At the r2SCAN+SOC level, hexagonal Ti4InN2S (P-6m2, hexagonal) (-2.4% biaxial strain in the (11-20) plane) shows a N(E) within ~0.2 eV of E_F of 0.503 states/eV per atom. According to MACE-MPA-0 (machine-learned potential), MnFe3PdNi3 (Imm2) has a bulk elastic modulus of 154 GPa. At the PET-MAD-S 1.6 (machine-learned potential) level, orthorhombic HfSnS2Te2 (Imma, orthorhombic) shows a bulk elastic modulus of 35 GPa. At the r2SCAN+D3(BJ) level, orthorhombic CH2ClI (Pna2_1, orthorhombic) (at 4 GPa) shows a longest Cl–neighbour distance in the first coordination sphere of 1.758 angstrom and a relative volume change of -20.94 %.